Simulation summary

compound, symmetry, case, theory, result
YAuTe2, R-3m, -, r2SCAN+rVV10, net spin moment 0.0 μB per atom
TiVTc2, Fm-3m, (110) surface, r2SCAN+rVV10, surface energy 3.2 J/m^2